Compound	System	Method	Remark	Bond length d(Cl-V) [Å]	d(H···A) of the H-bond accepted from O [Å]	z − z(top heavy atom of the adsorbate-free surface) [Å]
silanol-terminated SiO2 (α-cristobalite, (101) face) with 4.9 single ≡Si–OH sites per nm²	Cl atom (in Cl2H2O2V; bonded to V; accepting an H bond from O) of the adsorbed product of the step O-VOCl2* + H2O → O-VCl2(OH)2* (earlier: VOCl3 binds at O-H and loses Cl as HCl), surface coverage 0.61 nm⁻²	r²SCAN+rVV10	the product may have lower forms	2.38	2.27	2.6